Calculated properties

Crystal  Case  Method  Remark  Result
Si0.5Ge0.5(100)-(2×1), with one H on each dimer atom  surface Si atom (bonded to 2 Si and Ge, and to Al of the adsorbate; level with the adsorbate-free surface's top heavy atom) beside the adsorbed product of the step Si-H* + AlMe2(OiPr) → Si-AlMe(OiPr)* + CH4, coverage 0.82 per nm²  r2SCAN ΔSCF on r2SCAN+rVV10 geometries  its lab check passed, but had no case like this; one random arrangement of the alloy; the product may have lower forms  core-level Si 2p3/2 binding energy (from the vacuum level of the adsorbate-free surface, calibrated to one measured line) 103.69 eV; core-level Si 2p3/2 binding-energy shift (relative to the substrate's own line) -0.26 eV; initial-state part of the Si 2p3/2 shift (relative to the substrate's own line) -0.38 eV; final-state (screening) part of the Si 2p3/2 shift (relative to the substrate's own line) 0.12 eV
adsorbate-free β-Si3N4(0001)  surface Si atom (bonded to 3 N, and to C of the adsorbate; 0.2 Å below the adsorbate-free surface's top heavy atom) beside reacted HfCp(NMe2)3 (split into C11H22HfN3 (on N and Si) and H (on N)), surface concentration Γ = 0.67 nm⁻²  HSE06 ΔSCF on r2SCAN+rVV10 geometries  its lab check passed, but had no case like this; the surface is metastable, as it has a lower form; other products may be lower  core-level Si 2p3/2 binding energy (from the vacuum level of the adsorbate-free surface, calibrated to one measured line) 106.11 eV; core-level Si 2p3/2 binding-energy shift (relative to the substrate's own line) -0.70 eV
hydroxylated α-Al2O3(0001) surface with 15.3 bridging OH groups per nm²  Si atom (in Cl2Si; bonded to 2 Cl, and to 3 O of the surface) of the adsorbed product of the step O-H* + O-SiCl3* → (O)2SiCl2* + HCl (earlier: SiCl4 binds at O-H and loses Cl as HCl), surface concentration Γ = 0.73 nm⁻²  r2SCAN ΔSCF on r2SCAN+rVV10 geometries  its lab check passed, but had no case like this; the product may have lower forms  core-level Si 2p3/2 binding energy (from the vacuum level of the adsorbate-free surface, calibrated to one measured line) 106.96 eV
amorphous Si2N2O with 1.7 NH2, 3.4 OH and 3.4 NH per nm²  surface Si atom (bonded to O and 3 N, and to O of the adsorbate; 2.0 Å below the adsorbate-free surface's top heavy atom) beside intact adsorbed MeCHO, coverage 0.85 per nm²  r2SCAN ΔSCF on r2SCAN+rVV10 geometries  its lab check passed, but had no case like this; one small patch, and a learned potential made the glass; the surface is metastable, as it has a lower form; at best metastable, as a reacted form is lower  core-level Si 2p3/2 binding energy (from the vacuum level of the adsorbate-free surface, calibrated to one measured line) 107.33 eV; core-level Si 2p3/2 binding-energy shift (relative to the substrate's own line) 0.66 eV; initial-state part of the Si 2p3/2 shift (relative to the substrate's own line) 0.72 eV; final-state (screening) part of the Si 2p3/2 shift (relative to the substrate's own line) -0.06 eV
clean (001)-oriented C54 TiSi2 surface  surface Si atom (bonded to 2 Si and 4 Ti, and to Si of the adsorbate; 0.1 Å above the adsorbate-free surface's top heavy atom) beside reacted SiMe2Cl2 (split into C2H6ClSi (on Si and Ti) and Cl (on Ti)), surface concentration Γ = 0.64 nm⁻²  r2SCAN ΔSCF on r2SCAN+rVV10 geometries  its lab check passed, but had no case like this; the thin slab distorts; the surface is metastable, as it has a lower form; other products may be lower  core-level Si 2p3/2 binding energy (from the Fermi level, calibrated to one measured line) 99.18 eV; core-level Si 2p3/2 binding-energy shift (relative to the substrate's own line) 0.21 eV; initial-state part of the Si 2p3/2 shift (relative to the substrate's own line) 0.21 eV; final-state (screening) part of the Si 2p3/2 shift (relative to the substrate's own line) 0.00 eV
fluorinated bixbyite In2O3(111), with 3.4 bridging F per nm²  Si atom (in C3H9Si; bonded to 3 C, and to F of the surface) of reacted SiMe3Cl (split into C3H9FSi (with F from the slab, with no bond to the surface) and Cl (on In)), coverage 0.56 per nm²  PBEsol ΔSCF on r2SCAN+rVV10 geometries  its lab check passed, but had no case like this; other products may be lower  core-level Si 2p3/2 binding energy (from the vacuum level of the adsorbate-free surface, calibrated to one measured line) 107.08 eV
dehydrated amorphous SiO2 surface exposing strained silicon atoms and bearing 1.4 free OH groups per square nanometer  surface Si atom (bonded to 4 O, and to N of the adsorbate; 1.0 Å below the adsorbate-free surface's top heavy atom) beside intact adsorbed Zr(NMe2)4, surface concentration Γ = 0.69 nm⁻²  r2SCAN ΔSCF on r2SCAN+rVV10 geometries  its lab check passed, but had no case like this; one small patch, and a learned potential made the glass; the surface is metastable, as it has a lower form  core-level Si 2p3/2 binding energy (from the vacuum level of the adsorbate-free surface, calibrated to one measured line) 108.46 eV; core-level Si 2p3/2 binding-energy shift (relative to the substrate's own line) -0.35 eV; initial-state part of the Si 2p3/2 shift (relative to the substrate's own line) 0.14 eV; final-state (screening) part of the Si 2p3/2 shift (relative to the substrate's own line) -0.49 eV
monoclinic HfO2(-111) hydroxylated to 2.3 bridged and 2.3 terminal OH groups/nm²  Si atom (in H3OSi; bonded to 2 H and O, and to 2 O of the surface) of the adsorbed product of the step O-SiH2(NHtBu)* + H2O → O-SiH2(OH)* + tBuNH2 (earlier: SiH2(NHtBu)2 binds at O-H and loses NHtBu as tBuNH2), surface concentration Γ = 0.76 nm⁻²  HSE06 ΔSCF on r2SCAN+rVV10 geometries  its lab check passed, but had no case like this; the product may have lower forms  core-level Si 2p3/2 binding energy (from the vacuum level of the adsorbate-free surface, calibrated to one measured line) 106.79 eV
clean Mo(110) surface  Si atom (in CH3Si; bonded to C, and to 4 Mo of the surface) of reacted SiMeCl3 (split into CH3Si (on Mo) and 3 × Cl (on Mo)), surface concentration Γ = 0.89 nm⁻²  r2SCAN ΔSCF on r2SCAN+rVV10 geometries  its lab check passed, but had no case like this; other products may be lower  core-level Si 2p3/2 binding energy (from the Fermi level, calibrated to one measured line) 98.72 eV
bare Cu2O (111) substrate  Si atom (in H8NSi3; bonded to 3 H and N) of reacted trisilylamine (split into H8NSi3 (on Cu and O) and H (on Cu)), surface concentration Γ = 0.81 nm⁻²  r2SCAN ΔSCF on r2SCAN+rVV10 geometries  its lab check passed, but had no case like this; another termination may be more stable; the surface is metastable, as it has a lower form; other products may be lower  core-level Si 2p3/2 binding energy (from the vacuum level of the adsorbate-free surface, calibrated to one measured line) 106.38 eV
clean Cu(100) surface  Si atom (bonded to 4 H, and to 2 Cu of the surface) of intact adsorbed SiH4, surface concentration Γ = 0.99 nm⁻²  RPBE ΔSCF on r2SCAN+rVV10 geometries  its lab check passed, but had no case like this; at best metastable, as a reacted form is lower  core-level Si 2p3/2 binding energy (from the Fermi level, calibrated to one measured line) 100.13 eV
bare Pnma-NiSi(010) (shortest cell edge along b)  surface Si atom (bonded to 4 Ni, and to Cl and Nb of the adsorbate; 0.2 Å above the adsorbate-free surface's top heavy atom) beside reacted NbCl5 (split into Cl3Nb (on Ni and Si), Cl (on Si) and Cl (on Ni and Si)), surface concentration Γ = 0.89 nm⁻²  RPBE ΔSCF on r2SCAN+rVV10 geometries  its lab check passed, but had no case like this; the thin slab distorts; the surface is metastable, as it has a lower form; other products may be lower  core-level Si 2p3/2 binding energy (from the Fermi level, calibrated to one measured line) 99.59 eV; core-level Si 2p3/2 binding-energy shift (relative to the substrate's own line) -0.09 eV
clean h-La2O3(0001) surface  Si atom (in SiH3; bonded to 3 H, and to 2 La of the surface) of reacted Si2H6 (split into SiH3 (on O) and SiH3 (on La)), surface concentration Γ = 0.83 nm⁻²  PBEsol ΔSCF on r2SCAN+rVV10 geometries  its lab check passed, but had no case like this; other products may be lower; a little less sure, as it converged slowly  core-level Si 2p3/2 binding energy (from the vacuum level of the adsorbate-free surface, calibrated to one measured line) 103.83 eV
CH3-terminated Si(111) (one CH3 per surface Si atom)  surface Si atom (bonded to Si, and to 3 O of the adsorbate; 2.8 Å below the adsorbate-free surface's top heavy atom) beside reacted RuO4 (split into HORu (with H from the slab, on C) and 3 × O (on Si)), surface concentration Γ = 0.87 nm⁻²  HSE06 ΔSCF on r2SCAN+rVV10 geometries  its lab check passed, but had no case like this; other products may be lower  core-level Si 2p3/2 binding energy (from the vacuum level of the adsorbate-free surface, calibrated to one measured line) 105.21 eV; core-level Si 2p3/2 binding-energy shift (relative to the substrate's own line) 2.07 eV
ZnO(0001) (wurtzite, hydroxylated, 5.6 bridging OH/nm²)  Si atom (in C4H13N2Si; bonded to H and 2 N, and to O of the surface) of the adsorbed product of the step O-H* + SiH(NMe2)3 → O-SiH(NMe2)2* + HNMe2, surface concentration Γ = 0.92 nm⁻²  HSE06 ΔSCF on r2SCAN+rVV10 geometries  its lab check passed, but had no case like this; the slab has an unscreened polarization field; the slab's own field lowers the top's lines by roughly 0.2 eV against the substrate's; the product may have lower forms  core-level Si 2p3/2 binding energy (from the vacuum level of the adsorbate-free surface, calibrated to one measured line) 104.69 eV
adsorbate-free β-Ga2O3(010)  Si atom (in C3H9Si; bonded to 3 C, and to O of the surface) of reacted SiMe3Cl (split into C3H9Si (on O) and Cl (on Ga)), surface concentration Γ = 0.73 nm⁻²  HSE06 ΔSCF on r2SCAN+rVV10 geometries  its lab check passed, but had no case like this; the surface is metastable, as it has a lower form; other products may be lower  core-level Si 2p3/2 binding energy (from the vacuum level of the adsorbate-free surface, calibrated to one measured line) 106.88 eV
fluorinated monoclinic ZrO2(001), with 7.5 bridging F per nm²  Si atom (in C3H9Si; bonded to 3 C, and to O of the surface) of reacted SiMe3Cl (split into C3H9Si (on O) and Cl (on Zr)), coverage 0.93 per nm²  HSE06 ΔSCF on r2SCAN+rVV10 geometries  its lab check passed, but had no case like this; other products may be lower  core-level Si 2p3/2 binding energy (from the vacuum level of the adsorbate-free surface, calibrated to one measured line) 106.29 eV
bare InP (110) substrate  Si atom (bonded to 3 C and Cl) of intact adsorbed SiMe3Cl, surface concentration Γ = 0.68 nm⁻²  r2SCAN ΔSCF on r2SCAN+rVV10 geometries  its lab check passed, but had no case like this  core-level Si 2p3/2 binding energy (from the vacuum level of the adsorbate-free surface, calibrated to one measured line) 106.64 eV
hydroxylated anatase TiO2(001), with 4.7 terminal OH per nm²  Si atom (in ClH2Si; bonded to 2 H and Cl, and to O of the surface) of the adsorbed product of the step O-H* + SiH2Cl2 → O-SiH2Cl* + HCl, coverage 0.78 per nm²  PBEsol ΔSCF on r2SCAN+rVV10 geometries  its lab check passed, but had no case like this; the real surface's full reconstruction is left out; the product may have lower forms  core-level Si 2p3/2 binding energy (from the vacuum level of the adsorbate-free surface, calibrated to one measured line) 107.17 eV